Simulation summary

A C atom (bonded to 3 H and Hf) of intact adsorbed Hf(MeCp)2Me(OMe) on amorphous SiO2 surface at a coverage of 4.1 F atoms per nm² (surface coverage 0.69 nm⁻²) was studied in r2SCAN+rVV10 (remark: one small patch, and a learned potential made the glass; the surface is metastable, as it has a lower form; partly dissociated, with a bond stretched by over 18%), where its bonded C–H distance equals 1.09 angstrom, its bonded C–Hf distance equals 2.27 angstrom and its height along the surface normal, measured from the adsorbate-free slab's topmost heavy atom equals 2.4 angstrom.